First-principles data

r²SCAN gives AgBiSr [P6₃mc] a calculated E_g of 0.0 eV.
PBEsol+DMFT at 600 K gives CrO₆RuSr₂ [R3̄] (double counting: following, kelvin: 600) a magnetic-ion contribution to the states at the poorer edge of the DMFT gap (0 if there is no gap or a wide band sets it) of 36 %.
r²SCAN gives P₄Sr₃ [Fdd2] a formation energy of -1.1 eV per atom.
r²SCAN+rVV10 gives RbBiP2S6 [P21] a formation energy of -0.6 eV per atom.
r²SCAN+rVV10 gives HoOCl (holmium oxychloride) [Pmmn] a formation energy of -3.5 eV per atom. As measured, HoOCl (P4/nmm) has a formation enthalpy of -239.2 kcal/mol (298 K).
r²SCAN+rVV10 gives SrBe2N2 [I4/mcm] a net magnetization of 0.0 Bohr magnetons per atom.
HSE predicts that Bi₄I₂Os [I4/m] has a calculated E_g of 1.1 eV.
r²SCAN+rVV10 predicts that Cl₆CuK₂Sb [Fm3̄m] has a mean atomic volume of 26 Å³ per atom.